Simulation summary

When double perovskite Ba2ScNbO6 [Fm-3m, No. 225] is calculated with r²SCAN+rVV10, the formation enthalpy is -3.5 eV/atom.
When Bi3TeBr7 [P3, No. 143] is calculated with HSE06+D3, the formation enthalpy is -0.7 eV/atom.
When LiTcGa2 intermetallic [I4/mmm, No. 139] is calculated with r²SCAN, the formation enthalpy is -0.3 eV/atom.
We ran r²SCAN on technetium zinc gallium silicide (Tc5ZnGa3Si6) [P1, No. 1] and found that its formation enthalpy is -0.5 eV/atom.